Calculated properties

r2SCAN gives aluminum-site magnesium in tetragonal zinc aluminum selenide (ZnAl2Se4) in I-42m (sublattice concentration 1/10) an energy of substitution of 0.76 eV. HSE06 gives indium-site lead in tetragonal InSn3 in I4/mmm (sublattice concentration 1/8) (remark: doubtful) an energy of substitution of -0.03 eV. r2SCAN gives indium-site cadmium (13-fold site) in rhombohedral In8GaSn6 in R-3 (sublattice concentration 1/16) (remark: doubtful: it includes the strain energy of another functional's geometry) an energy of substitution of 0.21 eV. HSE06 predicts that Br substituting for I (site 2 of 2) in Na2GaI3 in Immm (1 in 27) has an energy of substitution of -0.47 eV. PBEsol predicts that aluminum-site lead (next to 6 Al, 2 Nb and 4 Ti) in monoclinic Ti4NbAl5 in Cm (sublattice concentration 1/15) has an energy of substitution of 1.34 eV. r2SCAN predicts that selenium-site bromine in tetragonal Cd2SnSe4 in I-42m (sublattice concentration 1/20) has an energy of substitution of 0.17 eV. PBEsol gives aluminum-site gallium (site 1 of 2) in rhombohedral Al4Hf2ZrC6 in R-3m (sublattice concentration 1/16) an energy of substitution of 1.03 eV. HSE06 predicts that I substituting for Te (site 3 of 5) in MgHg3ZnTe5 in Cm (1 in 15) (remark: doubtful: it includes the strain energy of another functional's geometry) has an energy of substitution of 0.83 eV. r2SCAN predicts that iron-site cobalt in monoclinic ferric titanate (Fe2TiO5) in C2/c (sublattice concentration 1/8) has an energy of substitution of 1.45 eV. SevenNet-l3i5 (machine-learned potential) gives tin-site cadmium in hexagonal Hf3C2Sn in P6_3/mmc (sublattice concentration 1/6) an energy of substitution of 0.89 eV. HSE06 gives calcium-site silver in tetragonal Cs2Ca2PAs in P4mm (sublattice concentration 1/8) (remark: doubtful: it includes the strain energy of another functional's geometry) an energy of substitution of 2.86 eV. r2SCAN+SOC predicts that selenium-site arsenic in rhombohedral CuGePSe in R3m (sublattice concentration 1/13) (remark: doubtful: it includes the strain energy of another functional's geometry) has an energy of substitution of 0.95 eV. PET-OMAD-S (machine-learned potential) gives Sb substituting for Sc in ScZrN2 in P4/mmm (1 in 8) an energy of substitution of 7.20 eV. HSE06+D3(BJ) predicts that selenium-site antimony (next to 1 Hf and 2 Ta) in monoclinic TiHf2TaSe8 in C2/m (sublattice concentration 1/24) (remark: doubtful: it includes the strain energy of another functional's geometry) has an energy of substitution of 1.90 eV. r2SCAN gives As substituting for Se (next to 1 Nb and 2 Ti) in a sheet of Nb2TiSe6 (1 in 18) (remark: doubtful) an energy of substitution of 1.28 eV. HSE06 gives gallium-site lithium (4-fold site) in orthorhombic Sr2Pt4Ga3Bi in C222 (sublattice concentration 1/9) (remark: doubtful: it relaxed to a cell whose proportions differ from the given one's by over 8%) an energy of substitution of -0.55 eV. HSE06 predicts that indium-site lead (next to 4 Ca, 2 Ga and 6 In) in tetragonal Ca2In5Ga in I4/mmm (sublattice concentration 1/20) has an energy of substitution of 0.07 eV. LDA gives mercury-site zinc in stannite Cu2HgSiTe4 in I-42m (sublattice concentration 1/5) (remark: doubtful: it includes the strain energy of another functional's geometry) an energy of substitution of -0.13 eV. PBEsol predicts that Ag substituting for Cu in ScCu4In in F-43m (1 in 16) has an energy of substitution of 0.40 eV. r2SCAN gives Ga substituting for Al in Ta2MoAlN2 in P4/nmm (1 in 8) an energy of substitution of 0.45 eV. r2SCAN+D3(BJ)-ATM predicts that hafnium-site bismuth in rhombohedral CaLa2HfO6 in R3 (sublattice concentration 1/4) has an energy of substitution of 8.81 eV. r2SCAN+SOC predicts that platinum-site aluminum in tetragonal Y4Rh3Pt in P4/mmm (sublattice concentration 1/4) (remark: doubtful: it includes the strain energy of another functional's geometry) has an energy of substitution of 1.90 eV. WC gives lead-site gold (site 1 of 2) in monoclinic MgPb4S5 in C2/m (sublattice concentration 1/12) (remark: doubtful: it includes the strain energy of another functional's geometry) an energy of substitution of 1.91 eV. HSE06+D3(BJ) gives selenium-site antimony (site 6 of 7) in monoclinic Sn3GeSSe7 in Cm (sublattice concentration 1/21) (remark: doubtful: it includes the strain energy of another functional's geometry) an energy of substitution of 2.07 eV. r2SCAN predicts that arsenic-site germanium in tetragonal gallium arsenide (GaAs) in P4_2/mnm (sublattice concentration 1/16) has an energy of substitution of 1.44 eV. MS-B86bl gives tantalum-site hafnium in tetragonal Ti3TaIn2 in P4/mmm (sublattice concentration 1/4) (remark: doubtful: it includes the strain energy of another functional's geometry) an energy of substitution of 0.42 eV. PET-MAD-S 1.6 (machine-learned potential) predicts that antimony-site bismuth (4-fold site) in tetragonal La2Ni4GeSb3 in P-4m2 (sublattice concentration 1/12) has an energy of substitution of 0.94 eV. N12 predicts that scandium-site bismuth (next to 3 Se) in orthorhombic Sc7Co2Se2 in Imm2 (sublattice concentration 1/21) (remark: doubtful: it includes the strain energy of another functional's geometry) has an energy of substitution of 0.67 eV. r2SCAN+SOC gives tantalum-site niobium (next to 5 Ta and 3 W) in rhombohedral Ta4W3 in R-3m (sublattice concentration 1/16) an energy of substitution of -0.02 eV. r2SCAN predicts that hafnium-site titanium in cubic HfZrZn4 in F-43m (sublattice concentration 1/4) (remark: doubtful) has an energy of substitution of -1.05 eV. HSE06 predicts that tellurium-site polonium in monoclinic AuCuTeSe3 in P2_1/m (sublattice concentration 1/8) (remark: doubtful: it includes the strain energy of another functional's geometry) has an energy of substitution of 0.22 eV. r2SCAN gives oxygen-site bromine in orthorhombic Sn2CN2O in Pccn (sublattice concentration 1/8) an energy of substitution of 3.66 eV.